Computed values

We ran DFT (r2SCAN) on Y2Ge (Cmcm) and found that its Y 4d PDOS at E_F (states/eV/Y atom) is 0.34, its Ge 4s PDOS at E_F (states/eV/Ge atom) is 0.006 and its Ge 4p PDOS at E_F (states/eV/Ge atom) is 0.047.